Calculated properties

We ran r2SCAN on the 9 non-hydroxyl O atoms (those within 4 Å of the defect) at interstitial H (charge +1; as a hydroxyl; nearest metals In at 2.6 Å, In at 2.6 Å, Ga at 2.8 Å, Zn at 3.1 Å and In at 3.1 Å) in underdense amorphous InGaZnO4 of density 5.53 g/cm³ (remark: not checked against measurements; a learned potential made the glass; includes a lasting rearrangement of the glass; without the cell's charged background, about 0.2 eV higher per unit of positive charge) and found that its mean initial-state chemical shift in O 1s binding energy with respect to the same sites in the defect-free host is -0.03 eV.